VB2/SiGe (110) metal-semiconductor junction
functional: r2SCAN with HSE06 band edges
remark: this method failed its lab check
Schottky barrier Φn: 0.61 eV
Schottky barrier Φp: 0.42 eV

Y2C/Si (111) metal-semiconductor junction
functional: r2SCAN with HSE06 band edges
remark: this method failed its lab check
Schottky barrier Φn: 0.32 eV
Schottky barrier Φp: 0.80 eV